Calculated properties

Q: What does PET-MAD-S 1.6+D3(BJ) (machine-learned potential) give for Mo2S2SeTe in P3m1 (+1% uniaxial strain along [0001]) (remark: without LO-TO splitting)?
A: The ω_max(Γ) is 427 1/cm.